r2SCAN+D3(BJ) predicts that Mg2PBr (space group R3m, rhombohedral) (remark: doubtful) has a hole effective mass (harmonic mean over directions) of 0.483 m_e.

r2SCAN gives Al2GeSiO7 (space group Cm, monoclinic) (remark: doubtful) a hole effective mass (harmonic mean over directions) of 1.918 m_e.

SCAN gives SnGeS2 (space group P21/m, monoclinic) a hole effective mass (harmonic mean over directions) of 0.418 m_e.

PBEsol gives In4Cl3Br (space group P4/mmm) (remark: doubtful) a hole effective mass (harmonic mean over directions) of 0.181 m_e.

PBEsol predicts that K3NaTe2O6 (space group P-3, trigonal) has a hole effective mass (harmonic mean over directions) of 1.927 m_e.

LDA gives InScN2 (space group P3m1, trigonal) (remark: doubtful) a hole effective mass (harmonic mean over directions) of 0.643 m_e.

LDA predicts that Pb2ScNbO6 (space group P4/mmm, tetragonal) (remark: doubtful) has a hole effective mass (harmonic mean over directions) of 0.463 m_e.

SCAN gives AlInGa2O6 (space group P-3m1, trigonal) a hole effective mass (harmonic mean over directions) of 1.899 m_e.

AM05 predicts that ScTaO4 (space group P21/c, monoclinic) (keeping the YTaO4 lattice) has a hole effective mass (harmonic mean over directions) of 2.719 m_e.

PBE+D3 gives In2GaAlO6 (space group P-6m2, hexagonal) (biaxially strained by -1.5% in the (0001) plane) (remark: doubtful) a hole effective mass (harmonic mean over directions) of 2.082 m_e.

LDA predicts that orthorhombic MgSiN2 (space group Pna21) has a hole effective mass (harmonic mean over directions) of 1.332 m_e.

PBEsol gives a nanosheet of Zr2Se3S a hole effective mass (harmonic mean over directions) of 0.173 m_e.

r2SCAN predicts that NaBiTi2O6 (space group C2/m) (+1% biaxial strain in the (100) plane) (remark: doubtful) has a hole effective mass (harmonic mean over directions) of 1.502 m_e.

PBE gives Y3LuSi6N8O6 (space group Cm, monoclinic) a hole effective mass (harmonic mean over directions) of 1.531 m_e.

PBE predicts that InSc3O6 (space group Cm, monoclinic) has a hole effective mass (harmonic mean over directions) of 2.801 m_e.

PBE predicts that Zr2O3S (space group Pmm2) (+2% biaxial strain in the (001) plane, other dimensions held) (remark: doubtful) has a hole effective mass (harmonic mean over directions) of 1.312 m_e.

PBE predicts that CdZnTe2 (space group P3m1) (+0.8% biaxial strain in the (0001) plane) has a hole effective mass (harmonic mean over directions) of 0.173 m_e, a ΔE vs. the undeformed cell of 0.692 meV atom⁻¹ and a mean in-plane stress σ_∥ (positive = tensile) of 0.548 GPa.

PBEsol predicts that TiRuO3 (space group R3c, rhombohedral) has a hole effective mass (harmonic mean over directions) of 0.585 m_e.

r2SCAN predicts that Ti2SiGeO8 (space group Immm, orthorhombic) (biaxially strained by +1.5% in the (001) plane) has a hole effective mass (harmonic mean over directions) of 1.660 m_e and a mean in-plane stress σ_∥ (positive = tensile) of 10.38 GPa.

PBE+D3(BJ) predicts that W2Mo2SSe7 (space group Cm, monoclinic) has a hole effective mass (harmonic mean over directions) of 0.875 m_e.

PBE+U predicts that Pb2HfTiO6 (space group Pmm2, orthorhombic) (biaxially strained by +1.6% in the (001) plane) (remark: doubtful) has a hole effective mass (harmonic mean over directions) of 0.591 m_e.

LDA predicts that AlSiGeTaO8 (space group I-4m2, tetragonal) (remark: doubtful) has a hole effective mass (harmonic mean over directions) of 1.393 m_e.

PBE+D3(BJ) predicts that WMo3S6Se2 (space group Cm, monoclinic) (biaxially strained by +3% in the (100) plane) has a hole effective mass (harmonic mean over directions) of 0.649 m_e, a ΔE vs. the undeformed cell of 24.88 meV atom⁻¹ and a mean in-plane stress σ_∥ (positive = tensile) of 7.243 GPa.

GLLB-SC gives Ga2B2N3As (space group Pmm2) (remark: doubtful) a hole effective mass (harmonic mean over directions) of 0.397 m_e.

r2SCAN predicts that cinnabar HgTe has a hole effective mass (harmonic mean over directions) of 0.951 m_e. Measurements on HgTe (zincblende, F-43m) find a hole mass of 0.4 m_e (300 K).

LDA gives Ga4AlAs5 (space group I-4m2, tetragonal) (keeping the Ga4AlP5 lattice) a hole effective mass (harmonic mean over directions) of 0.168 m_e.

GFN1-xTB (tight binding) predicts that B3N2P (space group Imm2, orthorhombic) (-0.8% uniaxial strain parallel to [100]) (remark: doubtful) has a hole effective mass (harmonic mean over directions) of 0.474 m_e.

PBE predicts that Ga4AlPAs4 (space group Cm) (+2.25% biaxial strain in the (001) plane, other dimensions held) has a hole effective mass (harmonic mean over directions) of 0.125 m_e.

PBEsol gives Pb3HfTi2O9 (space group Cm, monoclinic) a hole effective mass (harmonic mean over directions) of 0.520 m_e.

PBE predicts that YSc3AlN5 (space group Cm, monoclinic) (remark: doubtful: the gap is so narrow that the bands may be inverted) has a hole effective mass (harmonic mean over directions) of 0.417 m_e.

PBE gives GeSi3O8 (space group P2/m, monoclinic) (+2% (001) biaxial strain, out-of-plane dimension fixed) a hole effective mass (harmonic mean over directions) of 1.341 m_e, a ΔE vs. the undeformed cell of 12.73 meV atom⁻¹ and a mean in-plane stress σ_∥ (positive = tensile) of 12.19 GPa.

PBEsol predicts that CdAl4As4S (space group R3m, rhombohedral) has a hole effective mass (harmonic mean over directions) of 0.276 m_e.